Computed values

the gas-phase reaction Hf(iPr)4 → Hf(iPr)3 + iPr was studied in ωB97M-V//PBE0-D3(BJ) (remark: not checked against measurements), where its bond dissociation enthalpy at 298 K equals 313.0 kJ/mol, its Gibbs energy of reaction at 298 K and 1 bar equals 251 kJ/mol, its Gibbs energy of reaction at 500 K and 1 bar equals 208 kJ/mol and its Gibbs energy of reaction at 700 K and 1 bar equals 165 kJ/mol.
Within ωB97M(2)//PBE0-D3(BJ), the gas-phase reaction Ga(OSiMe3)3 → Ga(OSiMe3)2 + OSiMe3 (remark: not checked against measurements) is found to have a bond dissociation enthalpy at 298 K of 454.5 kJ/mol.
Within CCSD(T)//PBE0-D3(BJ), the gas-phase reaction NbEtCl4 → NbCl4 + Et (remark: not checked against measurements) is found to have a bond dissociation enthalpy at 298 K of 161.8 kJ/mol.
the gas-phase reaction Fe(CO)4(PH3) → Fe(CO)4 + PH3 was studied in CCSD(T)//PBE0-D3(BJ) (remark: a ground state's spin is unsure; the program warned about an electronic state; a large T1 diagnostic), where its bond dissociation enthalpy at 298 K equals 168.4 kJ/mol.
the gas-phase reaction SiCl2(thf) → SiCl2 + THF (thf: tetrahydrofuran) was studied in CCSD(T)//PBE0-D3(BJ) (remark: not checked against measurements), where its bond dissociation enthalpy at 298 K equals 77.3 kJ/mol.
the gas-phase reaction AlMe2(iBu) → AlMe2 + iBu was studied in PBE0-D3(BJ) (remark: not checked against measurements), where its bond dissociation enthalpy at 298 K equals 312.0 kJ/mol and its reaction entropy at 298 K and 1 bar equals 177 J/(mol K).
the gas-phase reaction Zr(NMe2)2 → Zr(NMe2) + NMe2 was studied in CCSD(T)//PBE0-D3(BJ) (remark: not checked against measurements; a ground state's spin is unsure), where its bond dissociation enthalpy at 298 K equals 380.4 kJ/mol.
the gas-phase reaction VI2 → VI + I was studied in ωB97M(2)//PBE0-D3(BJ), where its bond dissociation enthalpy at 298 K equals 329.0 kJ/mol.
Within ωB97M(2)//PBE0-D3(BJ), the gas-phase reaction Sn(OH) → Sn + OH (remark: not checked against measurements; spin-orbit coupling is treated only roughly) is found to have a bond dissociation enthalpy at 298 K of 350.2 kJ/mol.
the gas-phase reaction AuCl → Au + Cl was studied in CCSD(T)//PBE0-D3(BJ) (remark: not checked against measurements), where its bond dissociation enthalpy at 298 K equals 280.7 kJ/mol.
Within CCSD(T)//PBE0-D3(BJ), the gas-phase reaction SnF4(AsH3) → SnF4 + AsH3 (remark: not checked against measurements) is found to have a bond dissociation enthalpy at 298 K of 35.6 kJ/mol.
the gas-phase reaction LaCl3(NMe3) → LaCl3 + NMe3 was studied in CCSD(T)//PBE0-D3(BJ) (remark: not checked against measurements), where its bond dissociation enthalpy at 298 K equals 148.1 kJ/mol.